## an isolated pair of neutral Ge and Os atoms, lowest electronic state found, relative to the separate atoms
scalar-relativistic ωB97M-V results
remark: not checked against measurements
potential energy of interaction with the atoms 0.8 Å apart: 483.0 eV
potential energy of interaction with the atoms 0.9 Å apart: 293.4 eV

## krypton–iridium neutral-atom pair in isolation, lowest electronic state found, relative to the separate atoms
scalar-relativistic CCSD(T) results
remark: not checked against measurements; lacks spin-orbit coupling, which matters here
potential energy of interaction with the atoms 1.8 Å apart: 6.240 eV
potential energy of interaction with the atoms 2 Å apart: 2.312 eV
potential energy of interaction with the atoms 2.2 Å apart: 0.946 eV
potential energy of interaction with the atoms 2.4 Å apart: 0.637 eV
potential energy of interaction with the atoms 2.6 Å apart: 0.352 eV

## an isolated pair of neutral Cr and Co atoms, lowest electronic state found, relative to the separate atoms
scalar-relativistic MP2 results
remark: not checked against measurements; less sure, as one determinant describes the pair poorly; far from CCSD(T), as second order isn't enough
potential energy of interaction with the atoms 1.5 Å apart: -3.869 eV
potential energy of interaction with the atoms 1.6 Å apart: -2.891 eV

## titanium–chromium neutral-atom pair in isolation, lowest electronic state found, relative to the separate atoms
scalar-relativistic PBE0 results
remark: not checked against measurements
potential energy of interaction with the atoms 0.5 Å apart: 998.4 eV
potential energy of interaction with the atoms 0.6 Å apart: 527.1 eV
potential energy of interaction with the atoms 0.7 Å apart: 281.7 eV
potential energy of interaction with the atoms 0.8 Å apart: 157.1 eV
potential energy of interaction with the atoms 0.9 Å apart: 90.40 eV
potential energy of interaction with the atoms 1 Å apart: 52.85 eV

## an isolated pair of neutral Si and Rb atoms, lowest electronic state found, relative to the separate atoms
scalar-relativistic ωB97M-V results
remark: not checked against measurements
potential energy of interaction with the atoms 0.2 Å apart: 9748.8 eV
potential energy of interaction with the atoms 0.25 Å apart: 6038.1 eV
potential energy of interaction with the atoms 0.3 Å apart: 3928.6 eV
potential energy of interaction with the atoms 0.35 Å apart: 2688.8 eV
potential energy of interaction with the atoms 0.4 Å apart: 1927.1 eV
potential energy of interaction with the atoms 0.45 Å apart: 1430.1 eV

## carbon–chromium neutral-atom pair in isolation, lowest electronic state found, relative to the separate atoms
scalar-relativistic PBE0 results
remark: not checked against measurements
potential energy of interaction with the atoms 1.4 Å apart: -1.792 eV

## aluminum–antimony neutral-atom pair in isolation, lowest electronic state found, relative to the separate atoms
scalar-relativistic Hartree-Fock results
remark: not checked against measurements
potential energy of interaction with the atoms 0.2 Å apart: 11650.6 eV
potential energy of interaction with the atoms 0.25 Å apart: 7189.1 eV
potential energy of interaction with the atoms 0.3 Å apart: 4789.1 eV
potential energy of interaction with the atoms 0.35 Å apart: 3339.5 eV
potential energy of interaction with the atoms 0.45 Å apart: 1703.9 eV
potential energy of interaction with the atoms 0.5 Å apart: 1261.7 eV

## helium–lithium neutral-atom pair in isolation, lowest electronic state found, relative to the separate atoms
scalar-relativistic LDA results
remark: not checked against measurements
potential energy of interaction with the atoms 2 Å apart: 0.179 eV
potential energy of interaction with the atoms 2.2 Å apart: 0.135 eV
potential energy of interaction with the atoms 2.4 Å apart: 0.098 eV
potential energy of interaction with the atoms 2.6 Å apart: 0.068 eV
potential energy of interaction with the atoms 2.8 Å apart: 0.044 eV
potential energy of interaction with the atoms 3 Å apart: 0.027 eV